DFT results

[r²SCAN] BiRuO4 [Cmcm]: incompressibility = 136 GPa
[r²SCAN+U] SrVSiO₅ [C2/c, no. 15]: incompressibility = 144 GPa